First-principles data

Calculations on randomly placed Ag atoms on Ru sites in RuAl in Pm-3m (2.8 per 100 lattice sites, or 6% of the Ru sites) with PBEsol yield a typical Ag–Ag nearest-neighbor distance of 4.69 Å, a typical d_NN(Ag→Ru) of 2.91 Å, a typical d_NN(Ag→Al) of 2.65 Å, a typical Ru–Ru nearest-neighbor distance of 2.96 Å, a typical d_NN(Ru→Al) of 2.55 Å and a typical Al–Al nearest-neighbor distance of 2.91 Å.